Calculated properties

[r²SCAN] ScAlAs2S8 (P-4) (remark: doubtful: the cell and its end members may not have kept one structure): enthalpy of mixing ΔH_mix from the I-4 end members ScAsS4 and AlAsS4 = 9.620 meV/atom
[r²SCAN] ScAl3As4S16 (I-4) (remark: doubtful: the cell and its end members may not have kept one structure): enthalpy of mixing ΔH_mix from the I-4 end members ScAsS4 and AlAsS4 = 3.886 meV/atom